O at the Σ3 (111) symmetric tilt boundary about [1-10] in bcc Mo, with 1.45 solute atoms per square nanometre
functional: DFT (r2SCAN)
remark: this method missed its lab check
segregation energy at the most favorable segregation site, referenced to the lowest-energy bulk Mo site (negative means segregation is favorable): -2.67 eV